Simulation summary

Crystal  Space group  Case  Theory  Result
trigonal PbCdTe2  P3m1, trigonal  -  DFT-LDA  calculated minimum vertical band gap 0.932 eV
tetragonal K2AsF5  I4mm, tetragonal  -  DD-PBE0  calculated minimum vertical band gap 9.550 eV
rhombohedral RaAl2Br6  R3, rhombohedral  lattice fixed to that of RaGa2Br6  HSE06+D3(BJ)  calculated minimum vertical band gap 4.446 eV
monoclinic ordered Ga0.75Al0.25P  Cm, monoclinic  -  SCAN  calculated minimum vertical band gap 1.239 eV
rhombohedral AlBP2  R3m, rhombohedral  -  B3LYP  calculated minimum vertical band gap 2.876 eV
monoclinic Cu2CdSnS2Se2  C2, monoclinic  (001) biaxial strain, ε = -0.75%  HSE06 hybrid DFT  calculated minimum vertical band gap 0.952 eV; strain energy 0.701 meV atom⁻¹; direction-averaged in-plane stress σip (positive for tension) -0.645 GPa
tetragonal Cs2CaI4  I4/mmm, tetragonal  (001) biaxial strain, ε = -0.8%  TASK  calculated minimum vertical band gap 5.433 eV
monoclinic Tl3TeBr  C2/m, monoclinic  lattice fixed to that of Tl3TeCl  HSE06 hybrid DFT  calculated minimum vertical band gap 1.205 eV